DFT results

Sc₂TeSe (R3m, no. 160), I_Te, substituted fraction x = 1/7
functional: DFT (PBEsol)
substitution energy: 0.81 eV

Ir₂NiCu₂Al₅ (Amm2, no. 38), Cd_Al (next to 6 Al, 6 Cu and 2 Ni), substituted fraction x = 1/20
functional: TM
remark: doubtful: it includes the strain energy of another functional's geometry
substitution energy: 0.70 eV

SbAs₃Te₆ (P2₁/m, no. 11), Si_As (site 1 of 3), substituted fraction x = 1/12
functional: r2SCAN+D3(BJ)
substitution energy: 0.28 eV

CrFeRh₄Ga₂ (P4/mmm, no. 123), Pd_Rh, substituted fraction x = 1/16
functional: MACE-MPA-0 (machine-learned potential)
substitution energy: 0.37 eV

Rb2Sb2SSe3 (P1), K atom occupying a Rb lattice site (next to 1 S and 5 Se), 1 of 8 replaced
functional: PET-MAD-S 1.6 (machine-learned potential)
substitution energy: -0.01 eV

Hf₅CuSb₃ (P6₃/mcm, no. 193), Bi_Sb, substituted fraction x = 1/12
functional: PET-MAD-S 1.6 (machine-learned potential)
substitution energy: 1.02 eV

wurtz-stannite Ag₂CdSiS₄, Se_S (site 1 of 3), substituted fraction x = 1/16
functional: PET-OMat-S (machine-learned potential)
substitution energy: 0.26 eV

Zn₂Sn₂PSb₃ (C2, no. 5), In_Zn, substituted fraction x = 1/8
functional: optB86b-vdW
remark: doubtful: it includes the strain energy of another functional's geometry
substitution energy: 0.36 eV

K₃NaZn₂Sn₂ (Pm, no. 6), Cs_K (site 3 of 3), substituted fraction x = 1/12
functional: r2SCAN+rVV10
substitution energy: 0.01 eV

distrontium cuprate (Immm, no. 71), Ag_Sr, substituted fraction x = 1/10
functional: r2SCAN+SOC
remark: doubtful: it includes the strain energy of another functional's geometry
substitution energy: 5.65 eV

Pd₇ZnAs₂Te₂ (C2/m, no. 12), Ni_Pd (6-fold site), substituted fraction x = 1/28
functional: DFT (PBEsol)
substitution energy: 0.34 eV

silver aluminum disulfide (P3m1), Bi atom occupying an Al lattice site, 1 of 9 replaced
functional: HSE06 hybrid DFT
remark: doubtful: it includes the strain energy of another functional's geometry
substitution energy: 2.98 eV

strontium dialuminate (C2/c, no. 15), Br_O (site 1 of 4), substituted fraction x = 1/28
functional: SevenNet-0 (machine-learned potential)
substitution energy: 4.90 eV

In₃GaN₄ (P3m1, no. 156), Si_N (site 2 of 4), substituted fraction x = 1/16
functional: MACE-MPA-0+D3(BJ) (machine-learned potential)
substitution energy: 2.60 eV

Mg₄Sc₃Ag (P4/mmm, no. 123), Ti_Sc (14-fold site), substituted fraction x = 1/12
functional: r2SCAN meta-GGA
remark: doubtful: the cells may be in different spin or electronic states, so their differences needn't come from the stated change
substitution energy: 0.39 eV

wolframite-type magnesium molybdate, Sn_Mg, substituted fraction x = 1/4
functional: HSE06 hybrid DFT
substitution energy: 4.66 eV

VSnS₂Se₂ (Cm, no. 8), I_Se (next to 1 Sn and 2 V), substituted fraction x = 1/12
functional: r2SCAN+D3(BJ)
substitution energy: -1.00 eV

chalcopyrite CuBS₂, Se_B, substituted fraction x = 1/10
functional: HSE06 hybrid DFT
remark: doubtful: it includes the strain energy of another functional's geometry
substitution energy: 4.26 eV

Sc₄Sb₃Se (Cmmm, no. 65), Nb_Sb (site 1 of 2), substituted fraction x = 1/12
functional: r2SCAN meta-GGA
substitution energy: 4.63 eV

Zr₂TaSiC₄ (P3m1, no. 156), P_Si, substituted fraction x = 1/4
functional: r2SCAN+SOC
substitution energy: 1.51 eV

Hf₄Zr₃N₈ (C2/m, no. 12), Sc_Zr (site 2 of 2), substituted fraction x = 1/6
functional: N12
remark: doubtful: it includes the strain energy of another functional's geometry
substitution energy: -0.19 eV

ZrAgCu (P-6m2, no. 187), Hf_Zr, substituted fraction x = 1/12
functional: DFT (PBEsol)
substitution energy: 0.18 eV

lead diselenide (I4/mcm, no. 140), Bi_Se, substituted fraction x = 1/16
functional: r2SCAN meta-GGA
substitution energy: 1.14 eV

Cu₃FeSe₄ (P-43m, no. 215), Ga_Fe, substituted fraction x = 1/4
functional: r2SCAN meta-GGA
substitution energy: 0.34 eV

Ti2TaSb (P42/mmc), Nb substituting for Ta, 1 in 8
functional: HSE06 hybrid DFT
substitution energy: -0.31 eV

Ir3Rh2 (I4/mmm), Co substituting for Rh, 1 in 10
functional: HSE06 hybrid DFT
substitution energy: -0.38 eV

OsGa2 (Fddd), Al substituting for Ga, 1 in 24
functional: rMS-RPBEl
remark: doubtful: it includes the strain energy of another functional's geometry
substitution energy: -0.57 eV

chalcopyrite silver gallium sulfide (I-42d, no. 122), Sc_Ag, substituted fraction x = 1/16
functional: DFT-LDA
remark: doubtful: it includes the strain energy of another functional's geometry
substitution energy: -0.93 eV

Y₂Co₂Zn (Immm, no. 71), Cu_Co, substituted fraction x = 1/12
functional: r2SCAN meta-GGA
remark: doubtful
substitution energy: -1.02 eV

Sr₅Mg (R32, no. 155), Zr_Sr (next to 3 Mg and 9 Sr), substituted fraction x = 1/20
functional: r2SCAN meta-GGA
substitution energy: 2.25 eV

tribarium silicate (I4/mcm, no. 140), Nb_Si, substituted fraction x = 1/4
functional: r2SCAN meta-GGA
substitution energy: 3.58 eV

Rb₂Na₂ThO₄ (C2/m, no. 12), Ca_Na, substituted fraction x = 1/6
functional: r2SCAN+rVV10
substitution energy: -1.31 eV